Simulation summary

Formula  Space group  System  Method  Remark  Segregation energy to the dislocation with E_F at VBM + 0.15 eV, sign chosen so that positive means attraction [eV]  Segregation energy to the dislocation with E_F at VBM + 0.54 eV, sign chosen so that positive means attraction [eV]
Si  Fd-3m  interstitial H at the Frank partial of vacancy type, Burgers vector 1/3⟨111⟩, line along ⟨110⟩, fault plane (111), core structure: 5/7 ring, with every atom fourfold, one defect per 15.4 Å of line  r²SCAN  this method missed its lab check  0.73  1.05